Q: What does r²SCAN+SOC give for the neutral Ga vacancy (VGa) (4-fold site) in Sr5InGa5 (P-6m2) (33-atom cell, from the pure elements) (remark: doubtful: it includes the strain energy of another functional's geometry)?
A: The E_form is 1.37 eV.